DFT results

We ran DD-PBE0 on HSE06 geometries on Cd_In in cubic indium oxide (charge +1, spin 1, on the In site with 6 O at a mean 2.19 Å, about C2 symmetry, nucleus: In with 6 O at 2.12 to 2.29 Å, 2.29 Å from the atom with the most spin, mean of 2 alike) (remark: a lower, rearranged state exists) and found that its C_Q(¹¹⁵In) is 196 MHz and its net unpaired spin inside the atomic Voronoi polyhedron is -0.005 electrons.